Computed values

compound & system & functional & remark & result \\
\hline
free-standing (110) slab of monoclinic (P21/c) HfO$_{2}$ with 8 cation layers & with 1 × (3 O replaced by 2 N) on each face per 38 Å² cell & r²SCAN on r²SCAN+rVV10 geometries & not checked against measurements & surface formation energy (mean of both faces, relative to the crystal and free NH3 and H2O at 0 K) 3.80 J m⁻²; energy above the monoclinic bulk (space group P21/c), with NH$_{3}$ and H$_{2}$O referenced to the free molecules at 0 K 1123.5 meV per cation; reaction energy per 3 O replaced by 2 N in the bare film, consuming NH$_{3}$ and releasing H$_{2}$O (negative if favorable) 5.058 eV; absolute electrostatic potential energy difference between the vacuum regions on either side of the slab 0.00 eV \\
free-standing ZrO$_{2}$ slab (parent phase: polar orthorhombic Pca21, orientation: (100), cation layers: 6) & polar axis c, with 2 × (O replaced by 2 F) on each face per 26 Å² cell & r²SCAN+rVV10 & not checked against measurements & surface formation energy (mean of both faces, relative to the crystal and free HF and H2O at 0 K) -1.10 J m⁻²; energy above the monoclinic bulk (space group P21/c), with HF and H$_{2}$O referenced to the free molecules at 0 K -259.3 meV per cation; polymorph energy of the bulk from which the slab was cut, measured from the monoclinic (P21/c) bulk 34.8 meV per cation; energy of the exchange reaction between the bare film and HF, evolving H$_{2}$O, per O replaced by 2 F (negative if exothermic) -2.301 eV; absolute electrostatic potential energy difference between the vacuum regions on either side of the slab 0.00 eV; change in ionization potential relative to the bare film (from the bulk VBM, averaged over both surfaces) 1.59 eV \\
free-standing (110) slab of monoclinic (P21/c) Hf$_{0.5}$Zr$_{0.5}$O$_{2}$ with 8 cation layers & Hf and Zr in alternate planes, at +1.5% biaxial strain, bare & r²SCAN+rVV10 & not checked against measurements & surface formation energy (mean of both faces, relative to the equally strained crystal) 1.74 J m⁻²; E − E$_{bulk}$(monoclinic P21/c, unstrained) 552.4 meV per cation; energy of the equally strained parent crystal relative to the unstrained bulk monoclinic (P21/c) phase 17.0 meV per cation; absolute electrostatic potential energy difference between the vacuum regions on either side of the slab 0.03 eV \\